Computed values

Rb2CdSiTe4 [I-42m] / PBEsol / elastic tensor component C33 50.34 GPa / elastic tensor component C44 6.79 GPa / Poisson's ratio (Voigt–Reuss–Hill average) 0.289 / longitudinal sound velocity v_l (polycrystalline) 2.465 km s⁻¹ / polycrystalline shear wave velocity 1.343 km s⁻¹ / Debye characteristic temperature from elastic data 137.8 K
VRh6In [P4/mmm] / r2SCAN / elastic tensor component C33 330.2 GPa / elastic tensor component C44 132.1 GPa / Poisson's ratio (Voigt–Reuss–Hill average) 0.297 / longitudinal sound velocity v_l (polycrystalline) 5.832 km s⁻¹ / polycrystalline shear wave velocity 3.135 km s⁻¹ / Debye characteristic temperature from elastic data 429.7 K
YRh2Al2 [I4/mmm], on the lattice of YCo2Al2 / PBEsol / elastic tensor component C33 278.2 GPa / elastic tensor component C44 38.81 GPa / Poisson's ratio (Voigt–Reuss–Hill average) 0.431 / longitudinal sound velocity v_l (polycrystalline) 5.814 km s⁻¹ / polycrystalline shear wave velocity 2.024 km s⁻¹ / Debye characteristic temperature from elastic data 274.2 K
Mg4Ta2Pd3Ir3 [P4/mmm] / PBEsol / elastic tensor component C33 169.8 GPa / elastic tensor component C44 101.5 GPa / Poisson's ratio (Voigt–Reuss–Hill average) 0.301 / longitudinal sound velocity v_l (polycrystalline) 4.382 km s⁻¹ / polycrystalline shear wave velocity 2.337 km s⁻¹ / Debye characteristic temperature from elastic data 312.8 K
VNiGa [P63/mmc] / PBEsol / elastic tensor component C33 290.6 GPa / elastic tensor component C44 60.52 GPa / Poisson's ratio (Voigt–Reuss–Hill average) 0.312 / longitudinal sound velocity v_l (polycrystalline) 6.073 km s⁻¹ / polycrystalline shear wave velocity 3.173 km s⁻¹ / Debye characteristic temperature from elastic data 457.4 K
CsCdInCl6 [P312] / PBEsol / elastic tensor component C33 17.89 GPa / elastic tensor component C44 6.41 GPa / Poisson's ratio (Voigt–Reuss–Hill average) 0.336 / longitudinal sound velocity v_l (polycrystalline) 2.790 km s⁻¹ / polycrystalline shear wave velocity 1.387 km s⁻¹ / Debye characteristic temperature from elastic data 144.4 K
VRuGa [P63/mmc], on the lattice of VNiGa / HSE06 / elastic tensor component C33 504.4 GPa / elastic tensor component C44 29.21 GPa / Poisson's ratio (Voigt–Reuss–Hill average) 0.388 / longitudinal sound velocity v_l (polycrystalline) 6.452 km s⁻¹ / polycrystalline shear wave velocity 2.758 km s⁻¹ / Debye characteristic temperature from elastic data 400.2 K
ScIr2Ga4 [R-3m] / r2SCAN / elastic tensor component C33 246.2 GPa / elastic tensor component C44 36.77 GPa / Poisson's ratio (Voigt–Reuss–Hill average) 0.366 / longitudinal sound velocity v_l (polycrystalline) 4.543 km s⁻¹ / polycrystalline shear wave velocity 2.090 km s⁻¹ / Debye characteristic temperature from elastic data 278.1 K
NaYbSe2 [P63/mmc] / PBEsol / elastic tensor component C33 73.80 GPa / elastic tensor component C44 14.03 GPa / Poisson's ratio (Voigt–Reuss–Hill average) 0.276 / longitudinal sound velocity v_l (polycrystalline) 3.518 km s⁻¹ / polycrystalline shear wave velocity 1.957 km s⁻¹ / Debye characteristic temperature from elastic data 223.6 K
Sc4CP2 [I4/mmm] / r2SCAN / elastic tensor component C33 237.6 GPa / elastic tensor component C44 42.52 GPa / Poisson's ratio (Voigt–Reuss–Hill average) 0.258 / longitudinal sound velocity v_l (polycrystalline) 7.399 km s⁻¹ / polycrystalline shear wave velocity 4.229 km s⁻¹ / Debye characteristic temperature from elastic data 536.1 K
Mo2SSe3 [P3m1] / r²SCAN+D3(BJ) / elastic tensor component C33 54.76 GPa / elastic tensor component C44 17.36 GPa / Poisson's ratio (Voigt–Reuss–Hill average) 0.217
Pb2CdTe3 [I4/mmm] / HSE06 / elastic tensor component C33 106.0 GPa / elastic tensor component C44 14.14 GPa / Poisson's ratio (Voigt–Reuss–Hill average) 0.265 / longitudinal sound velocity v_l (polycrystalline) 3.068 km s⁻¹ / polycrystalline shear wave velocity 1.734 km s⁻¹ / Debye characteristic temperature from elastic data 179.8 K
Au2AlGaO4 [R-3m], on the lattice of Ag2AlGaO4 / GAM / elastic tensor component C33 350.4 GPa / elastic tensor component C44 33.04 GPa / Poisson's ratio (Voigt–Reuss–Hill average) 0.311 / longitudinal sound velocity v_l (polycrystalline) 4.870 km s⁻¹ / polycrystalline shear wave velocity 2.549 km s⁻¹ / Debye characteristic temperature from elastic data 366.8 K
TaCu2Al5 [I4/mmm] / PBEsol / elastic tensor component C33 134.9 GPa / elastic tensor component C44 87.55 GPa / Poisson's ratio (Voigt–Reuss–Hill average) 0.312 / longitudinal sound velocity v_l (polycrystalline) 5.631 km s⁻¹ / polycrystalline shear wave velocity 2.946 km s⁻¹ / Debye characteristic temperature from elastic data 403.8 K
TaS2 [R-3m] / rVV10 / elastic tensor component C33 55.83 GPa / elastic tensor component C44 8.76 GPa / Poisson's ratio (Voigt–Reuss–Hill average) 0.269
AlTaN2O [P4mm], at 10 GPa / HSE06 / elastic tensor component C33 97.14 GPa / elastic tensor component C44 22.43 GPa / Poisson's ratio (Voigt–Reuss–Hill average) 0.310 / longitudinal sound velocity v_l (polycrystalline) 5.456 km s⁻¹ / polycrystalline shear wave velocity 2.861 km s⁻¹ / Debye characteristic temperature from elastic data 408.2 K